Mg2ZnO3 in Immm by DD-RSH-CAM with spin-orbit coupling → calculated smallest vertical gap relative to the band gap Eg, both from DD-RSH-CAM 0.41 eV
Zr2Nb4In in P4/nmm by r2SCAN+rVV10 → volume 19.9 Å^3/atom
In4SeS4 in I4/m by GGA-PBEsol → magnetic moment 0.00 μB/atom
NiAs-type MgTe by G₀W₀@r2SCAN (with r2SCAN's spin-orbit coupling added) → calculated spin-orbit-corrected G0W0 minimum direct gap 3.16 eV, calculated Eg,dir − Eg (G0W0+SOC) 1.32 eV
Ag2InBO4 in I-4 by HSE → calculated VBM–CBM gap 1.40 eV
Na2GaAlSn4 in P21, temperature: 900, bands: hse06, carriers: electrons, doping: 19 by AMSET without the carriers' screening of phonons (r2SCAN's bands fitted to HSE06's, with spin-orbit coupling) → fraction of electron scattering due to polar phonons in the pure crystal at 900 K 90 %, polar optical phonon scattering rate of electrons in the pure crystal at 900 K 27.5 per ps, S (AMSET, ne = 10¹⁹ cm⁻³, T = 900 K) -265 μV/K
Sr3Sc2Si3O12 in Ia-3d by r2SCAN0 → volume 12.2 Å^3/atom
HfTa10Nb3C7 in P3 by r2SCAN, intrinsic part, bands filled at 300 K → spin Hall conductivity (r2SCAN) -1163 ħ/e S/cm, SHC for spin along the spin-current direction (r2SCAN) 93 ħ/e S/cm